We ran HSE06-D3(BJ)//r²SCAN+rVV10 on the reaction SiH3Cl(g) → SiH2Cl* + H* (dissociative adsorption) at two neighbouring atoms of a step's edge (bare Si and bare Si) on stepped silicon (001)-(2×1) surface, nonrebonded SB edge structure, all other surface sites capped by H (in-plane supercell area 4.73 nm²) (remark: not checked against measurements) and found that its pre-reaction adsorption energy, negative when bound is -0.44 eV and its reaction energy with the separated reactants as the zero of energy, to the product is -2.57 eV.
When the reaction AsH3(g) → AsH2* + H* (dissociative adsorption) at the two atoms of one dimer (bare Si and bare Si) on adsorbate-free Si0.25Ge0.75(001)-(2×1) with its in-plane lattice constrained to that of Si (−3.0%) (in-plane supercell area 2.36 nm²) is calculated with RPBE//r²SCAN+rVV10 (remark: not checked against measurements; one random arrangement of the alloy), the pre-reaction adsorption energy, negative when bound is -0.30 eV and the reaction energy with the separated reactants as the zero of energy, to the product is -1.70 eV.
When the reaction Mg(C5H5)2(g) + H* → MgC5H5* + C5H6(g) (exchange with a surface group; the molecule's C atom bonds to the surface group's H atom, and the rest of the molecule stays on the surface) at a surface Ga atom on H-terminated In0.25Ga0.75N(0001) (H on 3 of every 4 surface atoms, 1.11 nm² slab cell) is calculated with ωB97M-V//r²SCAN+rVV10 (remark: not checked against measurements; one random arrangement of the alloy), the pre-reaction adsorption energy, negative when bound is -1.11 eV, the reaction energy from separated reactants to separated products is 0.54 eV, the E_rxn with the gaseous product still adsorbed, relative to the separated reactants is -0.37 eV and the desorption energy of the volatile product is 0.91 eV.
We ran rev-vdW-DF2//r²SCAN+rVV10 on the etch step COF2(g) → COF (on 1 O) + F (on 1 Ti) (COF2 breaking its C-F bond) on uncovered (110) surface of TiO2 in the rutile structure (1.15 nm² slab cell) (remark: not checked against measurements; sensitive to the slab's thickness) and found that its binding energy of the reactant on the surface before reaction (negative if bound) is -0.57 eV and its reaction energy with the separated reactants as the zero of energy is -1.61 eV.
When the ligand transfer F* + Al(CH3)3 → CH3* + AlF(CH3)2, which hands CH3 to a top Sr atom (originally bonded to 7 F) on SrF2(111) (1.29 nm² slab cell) is calculated with RPBE//r²SCAN+rVV10 (remark: not checked against measurements), the binding energy of the reactant on the surface before reaction (negative if bound) is -0.51 eV.
When the etch step (*O)3Si(OH) + HF(g) → (*O)2SiF(OH) + *OH (HF breaking the Si-O back bond, with a neighbouring group of the surface as the proton's relay) on amorphous SiO2 with an OH coverage of 4.1 nm⁻² (1.45 nm² cell, Si site starting with 1.59, 1.61, 1.64 and 1.65 Å bonds to O) is calculated with rev-vdW-DF2//r²SCAN+rVV10 (remark: not checked against measurements; one patch of a glass that a learned potential made; one site of one small amorphous model; the surface is metastable, as it has a lower form), the binding energy of the reactant on the surface before reaction (negative if bound) is -0.73 eV, the reaction energy with the separated reactants as the zero of energy is -1.23 eV and the reaction energy relative to the separated reactants, at the most favorable site found is -1.34 eV.
We ran rev-vdW-DF2//r²SCAN+rVV10 on the reaction SiHCl3(g) → SiHCl2* + Cl* (dissociative adsorption) at the two atoms of one dimer (bare Ge and bare Ge) on otherwise H-covered Si0.5Ge0.5(001)-2×1, strained to the lattice of Si (−2.0%) (2.36 nm² cell) (remark: not checked against measurements; one random arrangement of the alloy) and found that its pre-reaction adsorption energy, negative when bound is -0.42 eV and its reaction energy with the separated reactants as the zero of energy, to the product is -1.34 eV.
We ran HSE06-D3(BJ)//r²SCAN+rVV10 with a ωB97M-V cluster correction on the reaction SiH3(g) + H* → SiH4(g) (abstraction by a radical) at a surface Si atom on hydrogen-covered 4H-SiC(0001) (in-plane supercell area 0.98 nm²) (remark: not checked against measurements) and found that its pre-reaction adsorption energy, negative when bound is -0.21 eV, its reaction energy from separated reactants to separated products is 0.00 eV, its E_rxn with the gaseous product still adsorbed, relative to the separated reactants is -0.14 eV and its desorption energy of the volatile product is 0.14 eV.
When the reaction O-H* + SiMe3(NMe2) → O-SiMe3* + HNMe2 (first ligand exchange) on Ge(100)-(2×1), with one OH and one H on each dimer, and every OH on the same side of the row (1.28 nm² cell) is calculated with r²SCAN+rVV10 (remark: not checked against measurements), the pre-reaction adsorption energy, negative when bound is -0.84 eV, the reaction energy from separated reactants to separated products is -0.93 eV, the E_rxn with the gaseous product still adsorbed, relative to the separated reactants is -1.28 eV and the desorption energy of the volatile product is 0.35 eV.
We ran HSE06-D3(BJ)//r²SCAN+rVV10 on the reaction O-H* + TaCl5 → O-TaCl4* + HCl (first ligand exchange) on hydroxylated m-HfO2(001), OH_br density = 7.6 nm⁻² (br = bridging) (in-plane supercell area 1.06 nm²) (remark: not checked against measurements) and found that its pre-reaction adsorption energy, negative when bound is -2.58 eV and its overall reaction energy at the best site found, separated reactants to separated products is -2.25 eV.
When the reaction AlMe3 → AlMe2* + Me* (dissociative adsorption) on bare α-Al2O3(0001) (A_cell = 1.37 nm²) is calculated with HSE06-D3(BJ)//r²SCAN+rVV10 (remark: not checked against measurements), the reactant Ead (negative for exothermic adsorption) is -4.00 eV and the reaction energy (from the separated reactants to the product, at the best site found) is -4.13 eV.
We ran RPBE//r²SCAN+rVV10 on the reaction O-H* + SiHCl3 → O-SiHCl2* + HCl (first ligand exchange) on amorphous InGaZnO4 with a surface OH density of 6.9 nm⁻² (A_cell = 1.16 nm²) (remark: not checked against measurements; includes a rearrangement of the surface; one patch of a glass that a learned potential made; other bonds change too) and found that its reactant Ead (negative for exothermic adsorption) is 0.66 eV.
When the ligand transfer F* + Sn(acac)2 → acac* + SnF(acac), which hands acac to a top Al atom (originally bonded to 4 F and 2 O) on AlOF (amorphous) (1.39 nm² slab cell) is calculated with ωB97M-V//r²SCAN+rVV10 (remark: not checked against measurements; one site of one small amorphous model; the starting site has a lower form), the binding energy of the reactant on the surface before reaction (negative if bound) is -2.01 eV, the energy change from the separated reactants to the products as adsorbed, desorption not included is 0.10 eV and the reaction energy from the separated reactants to the separated products, in the surface's lowest form found is -0.92 eV.
We ran ωB97M-V//r²SCAN+rVV10 on the reaction Al(CH3)3(g) → Al(CH3)2* + CH3* (dissociative adsorption; Al(CH3)2 goes to the N atom and CH3 to the Ga atom) at two top atoms that surface each other across a trough (bare Ga and bare N) on GaN(10-10) clean surface (in-plane supercell area 1.32 nm²) (remark: not checked against measurements) and found that its pre-reaction adsorption energy, negative when bound is -2.23 eV and its reaction energy with the separated reactants as the zero of energy, to the product is -2.51 eV.
When the etch step (*N)2(*NH)GeF + HCl(g) → (*N)2GeClF···*NH2 (HCl adding across the Ge-N back bond (to *NH); Ge in place of the reacting Si atom) on β-Si3N4(0001) with surface group densities of 6.0 nm⁻² for NH2 and 6.0 nm⁻² for NH (A_cell = 1.50 nm²) is calculated with HSE06-D3(BJ)//r²SCAN+rVV10 with a ωB97M-V cluster correction (remark: not checked against measurements; a proton is already shared or passed in the adsorbed state), the initial-state adsorption energy Ead (negative for binding) is -0.88 eV.
We ran HSE06-D3(BJ)//r²SCAN+rVV10 on the reaction MoO2Cl2 → MoO2Cl* + Cl* (dissociative adsorption) on unpassivated InP(110) surface (in-plane supercell area 1.47 nm²) (remark: not checked against measurements) and found that its pre-reaction adsorption energy, negative when bound is -1.76 eV and its reaction energy with the separated reactants as the zero of energy, to the product is -2.17 eV.
We ran rev-vdW-DF2//r²SCAN+rVV10 on the etch step *Zr + *OH + HBr(g) → *Zr-Br + H2O(g) (HBr turning OH into H2O; once the site has reacted with 1 HBr) on pristine monoclinic ZrO2(-111) (1.33 nm² slab cell) (remark: not checked against measurements) and found that its binding energy of the reactant on the surface before reaction (negative if bound) is -0.36 eV, its reaction energy from the separated reactants to the separated products is -0.27 eV, its energy change from the separated reactants to the products as adsorbed, desorption not included is -0.70 eV and its energy to desorb the gaseous product is 0.42 eV.